Simulation summary

With PET-MAD-S 1.6 (machine-learned potential), we obtain for cuprite (Cu₂O) (under uniaxial strain of +1.5% in the [111] direction) an energy relative to the unstrained cell of 0.231 meV/atom and a uniaxial stress, positive in tension of 0.344 GPa.